NbRb2Cl6 (Fm-3m) was studied in r²SCAN+SOC (remark: doubtful: the average over energy may be far from the value at the Fermi level itself, and can even change the other way), where its density of states within about 0.4 eV of the Fermi level equals 0.785 states/eV per atom.